DFT results

1. KF(001) surface (Fm-3m, cubic), 15.9 Å thin film: HSE06@PBE calculated band gap 7.18 eV [expt.: bulk KF (Fm-3m): band gap 10.8 eV]